r2SCAN gives PdNi4Zn5 [P4/mmm] a formation energy of -0.31 eV/atom.
vdW-DF-C09 gives RhPt3Zn4 [P4/mmm] a formation energy of -0.56 eV/atom.
MACE-MPA-0 (machine-learned potential) gives Cu2ZnSnSeS3 [Cm] a formation energy of -0.45 eV/atom.
r2SCAN predicts that Ag2InScSe3S [P1] has a formation energy of -0.86 eV/atom.
HSE06 predicts that NaMgSb [P4/nmm] (remark: doubtful: it includes the strain energy of another functional's geometry) has a formation energy of -0.61 eV/atom.
r2SCAN predicts that AsTaO4 [Cmc21] has a formation energy of -2.22 eV/atom.
PBEsol gives CGeSi3 [R3m] a formation energy of 0.36 eV/atom.
LDA predicts that ordered RhAsSe0.25S0.75 [R3] (remark: doubtful: it includes the strain energy of another functional's geometry) has a formation energy of -0.72 eV/atom.
HSE06 predicts that SrAu2Ge2 [I4/mmm] (remark: doubtful: it includes the strain energy of another functional's geometry) has a formation energy of -0.40 eV/atom.
HSE06+D3(BJ) gives Sn2TaSe4Te2 [P3m1] a formation energy of -0.40 eV/atom.
r2SCAN predicts that Cd2HgSe2Te [Cm] has a formation energy of -0.53 eV/atom.
MACE-MPA-0 (machine-learned potential) gives Sc2HfZn6 [P6/mmm] a formation energy of -0.32 eV/atom.
PBEsol gives ZrNbAlC [P-3m1] a formation energy of -0.64 eV/atom.
LDA gives Ga2Al2PSb3 [Amm2] a formation energy of -0.21 eV/atom.
OFR2 predicts that Sr2MgIn3 [Cm] (remark: doubtful: it includes the strain energy of another functional's geometry) has a formation energy of -0.48 eV/atom.
MACE-MPA-0 (machine-learned potential) predicts that LiAlO2 [I-42d] has a formation energy of -2.85 eV/atom. In experiments on LiAlO2 (γ, P41212), the formation enthalpy is -1188.7 kJ/mol (298.15 K, solution calorimetry).
LDA predicts that Sn6SSeTe4 [P3m1] has a formation energy of -0.29 eV/atom.
r2SCAN+rVV10 predicts that Sn6SiS4O4 [F-43m] has a formation energy of -1.04 eV/atom.
HSE06 gives TiGeSi [C2/c] (remark: doubtful: it includes the strain energy of another functional's geometry) a formation energy of -0.49 eV/atom.
r2SCAN predicts that ordered Ge0.75Si0.25 [P-6m2] has a formation energy of 0.02 eV/atom.
r2SCAN gives La2Ru4ZnGe3 [P-4m2] a formation energy of -0.54 eV/atom.
r2SCAN+rVV10 gives ordered Pb2SnSe0.5S0.5Te2 [C2] a formation energy of -0.46 eV/atom.
LDA gives La4Se5S [P-1] (remark: doubtful: it includes the strain energy of another functional's geometry) a formation energy of -1.92 eV/atom.
MACE-MPA-0 (machine-learned potential) predicts that TiO [P-6m2] has a formation energy of -2.45 eV/atom. Measurements on TiO (phase not stated) find a formation enthalpy of -518.4 kJ/mol (298 K).